{"formula": "filled skutterudite LaRu4As12", "sg": "Im-3", "xc": "DFT-PBE", "remark": "without LO-TO splitting", "highest zone-center phonon frequency [cm-1]": 258}